{"compound": "AgIn4", "space_group": "I4/mmm", "method": "r2SCAN+D4", "remark": "doubtful", "electronic DOS in a window of about ±0.2 eV centered on the Fermi energy [states/eV per atom]": 0.359}
{"compound": "V7Co6", "space_group": "R-3m", "system": "(10-11) surface, 11.9 Å film", "method": "PBEsol", "electronic DOS in a window of about ±0.2 eV centered on the Fermi energy [states/eV per atom]": 1.464}
{"compound": "TaNb2Mo3(100)", "space_group": "Pmma", "system": "9.1 Å film", "method": "LDA", "remark": "doubtful", "electronic DOS in a window of about ±0.2 eV centered on the Fermi energy [states/eV per atom]": 0.924}
{"compound": "IrPt3(311)", "space_group": "Pm-3m", "system": "11.7 Å film", "method": "PBEsol", "electronic DOS in a window of about ±0.2 eV centered on the Fermi energy [states/eV per atom]": 1.462}
{"compound": "TaPt8(110)", "space_group": "I4/mmm", "system": "17.7 Å film", "method": "r2SCAN+SOC", "electronic DOS in a window of about ±0.2 eV centered on the Fermi energy [states/eV per atom]": 0.903}
{"compound": "ordered Ta0.8Nb0.2Ir(101)", "space_group": "P4/mmm", "system": "11.3 Å film", "method": "HSE06", "electronic DOS in a window of about ±0.2 eV centered on the Fermi energy [states/eV per atom]": 0.529}
{"compound": "CeRuAsO(100)", "space_group": "P4/nmm", "system": "4.1 Å film", "method": "PBEsol", "electronic DOS in a window of about ±0.2 eV centered on the Fermi energy [states/eV per atom]": 1.358, "spin polarization near the Fermi level [%]": 13.99, "largest on-site spin moment [μ_B]": 0.179}
{"compound": "Au2Sn3", "space_group": "R-3c", "system": "(10-11) surface, 5.9 Å film", "method": "PBEsol", "electronic DOS in a window of about ±0.2 eV centered on the Fermi energy [states/eV per atom]": 0.491}
{"compound": "Ti3Ir2Pt", "system": "(101)-oriented film, about 11 Å thick ({301} on the underlying tetragonal axes), with Co for the outermost Ir", "method": "r²SCAN", "remark": "doubtful", "electronic DOS in a window of about ±0.2 eV centered on the Fermi energy [states/eV per atom]": 0.569, "spin polarization near the Fermi level [%]": 9.45, "largest on-site spin moment [μ_B]": 1.473}
{"compound": "WSi2O6(001)", "space_group": "C2/c", "system": "4.8 Å film", "method": "LDA", "electronic DOS in a window of about ±0.2 eV centered on the Fermi energy [states/eV per atom]": 0.328}
{"compound": "Zr3AuC(110)", "space_group": "Cmcm", "system": "6.5 Å film", "method": "PBEsol", "electronic DOS in a window of about ±0.2 eV centered on the Fermi energy [states/eV per atom]": 0.691}
{"compound": "W2Ga2Al7", "space_group": "C2/m", "system": "(010) surface, 8.1 Å film", "method": "rMS-RPBEl", "electronic DOS in a window of about ±0.2 eV centered on the Fermi energy [states/eV per atom]": 0.522}
{"compound": "MgYAl", "space_group": "P-62m", "method": "HSE12s", "electronic DOS in a window of about ±0.2 eV centered on the Fermi energy [states/eV per atom]": 0.176}
{"compound": "Y3NiSn5", "space_group": "P-62m", "method": "HSE06", "electronic DOS in a window of about ±0.2 eV centered on the Fermi energy [states/eV per atom]": 0.448}
{"compound": "Ru2PtAl3", "space_group": "Cmmm", "system": "(100) surface, 8.4 Å film", "method": "r²SCAN", "electronic DOS in a window of about ±0.2 eV centered on the Fermi energy [states/eV per atom]": 0.514}
{"compound": "SrIrBN", "space_group": "P4/nmm", "method": "rMS-RPBEl", "electronic DOS in a window of about ±0.2 eV centered on the Fermi energy [states/eV per atom]": 0.427}